According to GGA-PBE, Cd2TiSnO6 in R3 has an orientationally averaged effective hole mass (harmonic average) of 1.273 m0.

According to r2SCAN+rVV10, monoclinic InB<sub>3</sub>N<sub>4</sub> in C2/m (remark: doubtful) has an orientationally averaged effective hole mass (harmonic average) of 1.097 m0.

According to r²SCAN, trigonal TiO<sub>2</sub> (titanium dioxide) in P3<sub>2</sub>21 (+2.4% biaxial strain in the (11-20) plane, other dimensions held) (remark: doubtful) has an orientationally averaged effective hole mass (harmonic average) of 1.749 m0. Experiment gives unstrained TiO2 (anatase, I41/amd) a hole mass of 0.8 m_e (298 K).

At the GGA-PBE level, InGaAlP3 in Cm (at 2 GPa) shows an orientationally averaged effective hole mass (harmonic average) of 0.262 m0.

At the GGA-PBE level, NaBiSn2O6 in P4mm (at 1.5 GPa) (remark: doubtful) shows an orientationally averaged effective hole mass (harmonic average) of 1.956 m0.

At the optB88-vdW level, monoclinic PtHfS<sub>2</sub>Se<sub>2</sub> in P2/m shows an orientationally averaged effective hole mass (harmonic average) of 0.564 m0.

At the GGA-PBEsol level, an isolated sheet of SnGeBi<sub>4</sub>Se<sub>8</sub> shows an orientationally averaged effective hole mass (harmonic average) of 0.469 m0.

At the LDA+U level, α-quartz silica in P3<sub>2</sub>21 (remark: doubtful) shows an orientationally averaged effective hole mass (harmonic average) of 3.422 m0.

At the r2SCAN+rVV10 level, barium monoferrite (Fe<sub>2</sub>BaS<sub>4</sub>) shows an orientationally averaged effective hole mass (harmonic average) of 1.802 m0 and a maximum local spin moment of 3.243 Bohr magnetons.

At the PBE+D3(BJ) level, tetragonal Ge<sub>2</sub>CO<sub>2</sub> in I-4m2 (remark: doubtful) shows an orientationally averaged effective hole mass (harmonic average) of 0.653 m0, a Voigt–Reuss–Hill shear modulus of 43.92 GPa, a VRH Young's modulus of 107.5 GPa, a C44 of 19.23 GPa and a Poisson's ratio (Voigt–Reuss–Hill average) of 0.224.

At the WC level, tetragonal AlIn<sub>5</sub>P<sub>6</sub> in P-4m2 (-2.4% uniaxial strain along [001]) shows an orientationally averaged effective hole mass (harmonic average) of 0.163 m0.

According to r²SCAN, alpha-CsSnI3 in Pm-3m has an orientationally averaged effective hole mass (harmonic average) of 0.046 m0.

At the r²SCAN level, orthorhombic Al<sub>2</sub>In<sub>3</sub>P<sub>5</sub> in Imm2 shows an orientationally averaged effective hole mass (harmonic average) of 0.273 m0.

According to WC, trigonal Be<sub>3</sub>HgS<sub>3</sub>Se in P3m1 has an orientationally averaged effective hole mass (harmonic average) of 0.631 m0.

At the RPBE level, monoclinic GeSi<sub>3</sub>O<sub>8</sub> in C2 (+1% biaxial strain in the (001) plane) shows an orientationally averaged effective hole mass (harmonic average) of 2.463 m0.

At the WC level, orthorhombic SrHfO<sub>3</sub> (strontium hafnate) in Imma (remark: doubtful) shows an orientationally averaged effective hole mass (harmonic average) of 2.232 m0.